DFT results

Experiment gives unstrained AuCu3 (phase not stated) a band gap of 0 eV (metallic, no gap). We ran DFT (LDA) on cubic AuCu3 (Pm-3m, no. 221) (on the lattice of Ag3Au) and found that its calculated band gap is 0.00 eV.
We ran WC on orthorhombic GaRhNb2 (Pmmm, no. 47) and found that its calculated band gap is 0.00 eV.
As measured, RbCl (Fm-3m) has a band gap of 8.2 eV (NaCl type). We ran PBE0 on rock-salt RbCl (Fm-3m) and found that its calculated band gap is 7.00 eV.
When trigonal InAgAu2 (P3m1, no. 156) is calculated with DFT-PBEsol, the calculated band gap is 0.00 eV.